Si(111), with one H on each top Si atom, etch step (*Si)2SiF2 + HF(g) + HF(g) → (*Si)SiF3 + *SiH + HF(g) (HF breaking the Si-Si back bond, with a second HF as the proton's relay; once the site has reacted with 1 HF), 1.15 nm² cell | HSE06-D3(BJ)//r2SCAN+rVV10 (remark: not checked against measurements) | co-adsorption energy of both molecules before reaction (negative if bound): -0.66 eV | reaction energy (from the separated reactants to the separated products): -1.03 eV | reaction energy (from the separated reactants to the adsorbed products, before desorption): -1.24 eV | desorption energy of the gaseous product: 0.21 eV